Formula, Space group, Case, Functional, Result
YbIn3, Pm-3m, "(111) surface, 7.9 Å film", LDA, vacuum work function 3.96 eV
Hf2RhAu3, P4mm, "neutral rhodium-on-gold antisite defect (RhAu) (next to 5 Au and 5 Hf), 24-atom cell", r2SCAN, mean outward relaxation of the nearest neighbours around the defect -0.043 Å; maximum displacement of a host atom from its unrelaxed position 0.081 Å
SrNbO3, Pnma, "(100) surface, 5.7 Å film", HISS, vacuum work function 2.35 eV
Co2AuTe4, I41/amd, "selenium-for-tellurium substitution (SeTe), 1 in 16", HSE06, energy of substitution -0.03 eV